MgZn2Ge3As6 in C2
functional: PET-OMat-S (machine-learned potential)
volume: 24.2 Å³/atom